crystal	symmetry	case	theory	result
Mg$_8$Ag$_6$Sn	-	(10$\bar{1}$1)-oriented film, ca. 13 Å thick, in the ordered crystal's own setting, outermost Ag sites occupied by Li	r²SCAN	near-Fermi-level density of states (DOS, window half-width ≈ 0.2 eV) 0.377 states/eV per atom
(110)-oriented L21 ZrNi$_2$Ga surface	-	thickness t = 8.5 Å	HSE06	near-Fermi-level density of states (DOS, window half-width ≈ 0.2 eV) 0.374 states/eV per atom
Nb4VGa3	I4/mcm	(101) surface, 8.9 Å film	r²SCAN+SOC	near-Fermi-level density of states (DOS, window half-width ≈ 0.2 eV) 0.881 states/eV per atom
PtCu$_4$	-	(001)-oriented film, ~7 Å thick, outermost Cu replaced by Co	PBEsol	near-Fermi-level density of states (DOS, window half-width ≈ 0.2 eV) 1.224 states/eV per atom; spin polarization P close to the Fermi level -72.77 %; largest atomic spin magnetic moment 1.886 μ_B